Simulation summary

gas-phase reaction Rh(acac)(cod) + SiH2Cl2 → Rh(SiH2Cl)(acac)(cod)Cl, acac: acetylacetonate, cod: 1,5-cyclooctadiene by ωB97X-D3(BJ) (remark: a species has a lower, rearranged form) -> Hirshfeld charge on Rh in the product 0.40 e
gas-phase oxidative addition Rh(MeC(NMe)2)(CO)2 + CH3CH2I → Rh(MeC(NMe)2)(C2H5)I(CO)2, Me-amd: N,N'-dimethylacetamidinate by ωB97X-D3(BJ) (remark: a species has a lower, rearranged form; the path may end in a higher isomer of the product) -> Hirshfeld charge on Rh in the product 0.40 e
oxidative addition reaction RhH(PF3)3 + Si2H6 → RhH(SiH3)2(PF3)3 in the gas phase by ωB97X-D3(BJ) -> Hirshfeld charge on Rh in the product 0.01 e
gas-phase oxidative addition Rh(EtCp) + SiH2Cl2 → RhH(SiHCl2)(EtCp) by ωB97X-D3(BJ) (remark: a species has a lower, rearranged form; an atom bridges the metal and another atom in the product) -> Hirshfeld charge on Rh in the product 0.18 e
oxidative addition reaction Rh(CH2CHCH2)(CO) + SiH2Cl2 → Rh(CH2CHCH2)(SiH2Cl)Cl(CO) in the gas phase by ωB97X-D3(BJ) (remark: an atom bridges the metal and another atom in the product) -> Hirshfeld charge on Rh in the product 0.27 e
the gas-phase oxidative addition Rh(Me-amd)(CO)2 + HI → RhH(Me-amd)I(CO)2, Me-amd: N,N'-dimethylacetamidinate by ωB97X-D3(BJ) (remark: the path may end in a higher isomer of the product) -> Hirshfeld charge on Rh in the product 0.35 e